DFT results

Si(100)-(2×1):H with one H per dimer atom, etch step H2O2(g) → H2O (near the surface, with no covalent bond to it) + O (on the site's neighbour Si and the site's own Si), with the surface's Si-Si (the named bond) parted (the first reaction of H2O2 near the Si-Si back bond of (*Si)2(*SiH)Si(OH)), cell area 1.18 nm²; r2SCAN+rVV10; TS bond distance of the O–O bond cleaved in the reaction: 1.72 Å; TS imaginary frequency (lower bound): 355 cm-1